Simulation summary

With DSH, we obtain for Ba₃Sb₂O₈ (#166) (+2.4% biaxial (0001) strain at constant perpendicular cell length) a theoretical band gap of 6.42 eV.
With HSE06 hybrid DFT, we obtain for scandium aluminum nitride (ScAl₃N₄) (#156) (-3% biaxial (0001) strain at constant perpendicular cell length) a theoretical band gap of 4.14 eV.
With HSE06 hybrid DFT, we obtain for intermetallic MnIr₂ (#65) a theoretical band gap of 0.00 eV.
Calculations on intermetallic TiAl₅ (#167) with r2SCAN meta-GGA yield a theoretical band gap of 0.00 eV.